## diamond cubic elemental silicon (Fd-3m, cubic), platinum–hydrogen complex (Pt_{Si}–H_{i}), lowest formation energy configuration for each q
DFT-HSE06 results
remark: the spin is unsure
relaxation volume in charge state -1 with the Fermi level at the valence band maximum: 0.6 Å3
relaxation volume in charge state -1 with the Fermi level at the conduction band minimum: 3.4 Å3
minimum dE_f/dε over defect orientations for biaxial tensile strain in the (001) plane, q = -1, EF at the VBM: -48 meV/%
biaxial strain coefficient of the defect formation energy ((001) plane, tensile positive), highest value over all orientations, charge state -1, Fermi energy at the valence-band edge: 78 meV/%
strain derivative of the defect formation energy for uniaxial stress along [110] (tensile strain positive), charge state -1, EF at the VBM, minimum over defect orientations: -58 meV/%
maximum strain derivative of the defect formation energy over orientations, uniaxial tension along [110], charge state -1, Fermi level at the VBM: 100 meV/%

## gaseous ErC14H19O in the saturated vapor over solid Er2(OtBu)2(C5H5)4, P21/c molecular crystal with 2 formula units in the primitive unit cell
rev-vdW-DF2 results
remark: this method missed its lab check on differences between like compounds; melting and decomposition are ignored; this method overstates metal-organics' vapor pressures, on average over tenfold; a very soft mode may overstate the entropy and pressure; this functional's sublimation energies depend on the pseudopotentials
mol. frac. at temp. where VP is 1 Torr: 0.98

## beta-Ga2O3 (C2/m), Na on Ga's site, on the Ga site with 6 O neighbours at a mean 2.00 Å, net spin 1 μB at charge +1 and 0 μB at charge 0
DD-r²SCAN + one-dimensional multiphonon theory with HSE06 coupling results
remark: the host also self-traps holes; from an extrapolated curve; near or past the s-wave limit, so it only shows fast capture; such values missed their lab check badly, and real capture can be far faster
σp (direct multiphonon, 300 K, q = 0): 8.2e-15 cm²

## a-In-Ga-O (cation ratio In:Ga = 2:1), O atom (neighbours Ga at 2.07 Å (which has 6 O), In at 2.11 Å (6 O), In at 2.14 Å (6 O), In at 2.42 Å (7 O); 3.67 Å from the defect) at an O vacancy (charge +2; the missing O was bonded to 2 In and 2 Ga; nearest metals In at 1.8 Å, Ga at 2.1 Å, In at 2.2 Å, Ga at 2.6 Å and Ga at 3.4 Å), spectral broadening 1 eV, measured ZnO peak used as the energy calibration standard
r²SCAN with half a core hole results
remark: not checked against measurements; a learned potential made the glass; includes a lasting rearrangement of the glass
O K-edge absorption cross section at the 1st of 2 peaks: 1.14 Mb
cross section at the 2nd of 2 maxima in the O K-edge NEXAFS: 0.99 Mb